Computed values

K6AsBi (space group P-6m2) (+0.5% biaxial strain in the (10-10) plane) was studied in SCAN+rVV10, where its energy relative to the unstrained cell equals 0.139 meV/atom and its mean in-plane stress, positive in tension equals 0.132 GPa.
Ti$_3$Co$_2$Cu (space group P4/mmm) (+0.75% [001]/[100] shear strain) was studied in EAM (force field), where its energy relative to the unstrained cell equals 0.222 meV/atom and its shear stress equals 0.658 GPa.
Within PET-OMat-S (machine-learned potential), Nb$_3$Mn$_5$Co$_3$Zn (space group P3m1) (-1.5% uniaxial deformation along [0001]) is found to have an energy relative to the unstrained cell of 2.022 meV/atom and a uniaxial stress, positive in tension of -3.446 GPa.
Within PET-OMat-S+D3(BJ) (machine-learned potential), Ga$_3$AlAs$_3$Sb (space group R3m) (-2.4% isotropic strain within the (0001) plane) is found to have an energy relative to the unstrained cell of 12.37 meV/atom and a mean in-plane stress, positive in tension of -3.513 GPa.
Hf$_4$Zr$_2$FeAs$_2$ (space group Amm2) (under uniaxial strain of -3% in the [010] direction, other dimensions fixed) was studied in MACE-MPA-0 (machine-learned potential), where its energy relative to the unstrained cell equals 12.81 meV/atom and its uniaxial stress, positive in tension equals -7.410 GPa.
Within r²SCAN+rVV10, C$_{19}$Cr$_2$Fe$_3$O$_{19}$Sb$_2$ (space group P$\bar{1}$) (under uniaxial strain of -3% in the [010] direction, other dimensions fixed) is found to have an energy relative to the unstrained cell of 1.147 meV/atom and a uniaxial stress, positive in tension of -0.884 GPa.
perovskite KZnF3 (space group Pm-3m) (+2.4% biaxial strain in the (110) plane, other dimensions held) was studied in PET-OMat-S (machine-learned potential), where its energy relative to the unstrained cell equals 7.688 meV/atom and its mean in-plane stress, positive in tension equals 3.435 GPa.
Cu$_4$BeZnGe$_2$Se$_6$Te$_2$ (space group Pm) (+1.6% (001) biaxial strain, out-of-plane dimension fixed) was studied in BEEF-vdW, where its energy relative to the unstrained cell equals 4.340 meV/atom and its mean in-plane stress, positive in tension equals 1.830 GPa.
Within MS-B86bl, PbSnTeSe (space group Pmm2) (-1.5% uniaxial deformation along [100]) is found to have an energy relative to the unstrained cell of 1.230 meV/atom and a uniaxial stress, positive in tension of -0.731 GPa.
W2Ru5Ni (space group Amm2) (-1% biaxial strain in the (001) plane) was studied in PET-MAD-S 1.6 (machine-learned potential), where its energy relative to the unstrained cell equals 4.198 meV/atom and its mean in-plane stress, positive in tension equals -5.054 GPa.
Within DFT-r2SCAN, Zn$_6$STe$_5$ (space group P3m1) (-1.5% isotropic strain within the (10$\bar{1}$0) plane) is found to have an energy relative to the unstrained cell of 4.072 meV/atom and a mean in-plane stress, positive in tension of -1.552 GPa.
TaSiGe (space group P3112) (-0.8% uniaxial strain along [0001]) was studied in PET-OMAD-S (machine-learned potential), where its energy relative to the unstrained cell equals 0.975 meV/atom and its uniaxial stress, positive in tension equals -2.611 GPa.
Within DFT-PBEsol, MnPd$_5$Si (space group P4/mmm) (+2.4% isotropic strain within the (001) plane) is found to have an energy relative to the unstrained cell of 12.22 meV/atom and a mean in-plane stress, positive in tension of 5.105 GPa.
Within DFT-r2SCAN, ZrMnZn$_3$Hg (space group R3m) (+1.6% uniaxial deformation along [0001]) (remark: doubtful) is found to have an energy relative to the unstrained cell of 1.261 meV/atom and a uniaxial stress, positive in tension of 1.259 GPa.
Within PET-MAD-S 1.6 (machine-learned potential), bcc elemental chromium (+4.5% [001]/[110] shear strain) is found to have an energy relative to the unstrained cell of 7.168 meV/atom and a shear stress of 4.445 GPa.
Within SOGGA, hexagonal tungstia (space group P6/mmm) (+2.25% [1$\bar{1}$00]/[0001] shear strain) is found to have an energy relative to the unstrained cell of 1.430 meV/atom and a shear stress of 1.342 GPa.
Within PET-OMat-S+D3(BJ) (machine-learned potential), H$_3$GaNF$_3$ (space group Aem2) (+1.5% isotropic strain within the (010) plane) is found to have an energy relative to the unstrained cell of 0.975 meV/atom and a mean in-plane stress, positive in tension of 1.064 GPa.
Within PET-OMat-S (machine-learned potential), La2Cu2AlGa5 (space group Amm2) (+2.4% uniaxial strain along [001], other dimensions held) is found to have an energy relative to the unstrained cell of 3.796 meV/atom and a uniaxial stress, positive in tension of 2.542 GPa.
Within rVV10, C$_3$H$_5$N$_9$ (space group P$\bar{1}$) (+3% (001) biaxial strain, out-of-plane dimension fixed) is found to have an energy relative to the unstrained cell of 3.078 meV/atom and a mean in-plane stress, positive in tension of 1.497 GPa.
ordered Sn$_{0.5}$Ge$_{0.5}$ (space group C2/m) (-1.2% isotropic strain within the (010) plane) was studied in GFN1-xTB (tight binding), where its energy relative to the unstrained cell equals 6.040 meV/atom and its mean in-plane stress, positive in tension equals -4.295 GPa.
Within DFT-PBEsol, strontium orthogermanate (Sr$_2$GeO$_4$) (space group Fddd) (under uniaxial strain of +1.6% in the [100] direction, other dimensions fixed) is found to have an energy relative to the unstrained cell of 1.572 meV/atom and a uniaxial stress, positive in tension of 2.249 GPa.
Within PET-OMat-S (machine-learned potential), MgCo$_6$GaC$_2$ (space group Fm$\bar{3}$m) (-1.5% uniaxial deformation along [111]) is found to have an energy relative to the unstrained cell of 1.732 meV/atom and a uniaxial stress, positive in tension of -3.491 GPa.
Within DFT-PBEsol, BaSrNiSbO$_6$ (space group F$\bar{4}$3m) (+1% isotropic strain within the (001) plane) is found to have an energy relative to the unstrained cell of 2.036 meV/atom and a mean in-plane stress, positive in tension of 2.865 GPa.
Within GFN1-xTB (tight binding), In6GaAlN8 (space group P3m1) (+2.4% biaxial strain in the (0001) plane, other dimensions held) is found to have an energy relative to the unstrained cell of 10.34 meV/atom and a mean in-plane stress, positive in tension of 4.096 GPa.
Within rev-vdW-DF2, Hf$_2$Zr$_2$SSe$_7$ (space group P3m1) (+1.5% isotropic strain within the (0001) plane) is found to have an energy relative to the unstrained cell of 4.487 meV/atom and a mean in-plane stress, positive in tension of 1.956 GPa.
3R-LaCuO$_2$ (-1.6% isotropic strain within the (10$\bar{1}$0) plane) was studied in DFT-r2SCAN, where its energy relative to the unstrained cell equals 5.738 meV/atom and its mean in-plane stress, positive in tension equals -3.232 GPa.
Within PET-OMat-S+D3(BJ) (machine-learned potential), Mo2SSe3 (space group P3m1) (+1.5% biaxial strain in the (0001) plane) is found to have an energy relative to the unstrained cell of 5.877 meV/atom and a mean in-plane stress, positive in tension of 3.233 GPa.
In$_2$Al$_6$AsPSb$_6$ (space group Cm) (-1.5% isotropic strain within the (001) plane) was studied in DFT-PBEsol, where its energy relative to the unstrained cell equals 4.692 meV/atom and its mean in-plane stress, positive in tension equals -1.779 GPa.
GeSi$_2$ (space group P$\bar{3}$m1) (-1.2% isotropic strain within the (0001) plane) was studied in DFT-r2SCAN, where its energy relative to the unstrained cell equals 4.646 meV/atom and its mean in-plane stress, positive in tension equals -2.892 GPa.
Sn5Ge10Pb (space group P3m1) (-2% biaxial strain in the (0001) plane) was studied in PET-OMat-S (machine-learned potential), where its energy relative to the unstrained cell equals 7.295 meV/atom and its mean in-plane stress, positive in tension equals -2.032 GPa.
Within GFN1-xTB (tight binding), ordered Sn$_{0.125}$Ge$_{0.8125}$Si$_{0.0625}$ (space group P3m1) (+5.4% [0001]/[11$\bar{2}$0] shear strain) is found to have an energy relative to the unstrained cell of 5.526 meV/atom and a shear stress of 1.298 GPa.
Within PET-OMAD-S (machine-learned potential), YNiGe$_2$ (space group Cmcm) (+3% (010) biaxial strain, out-of-plane dimension fixed) is found to have an energy relative to the unstrained cell of 19.27 meV/atom and a mean in-plane stress, positive in tension of 5.609 GPa.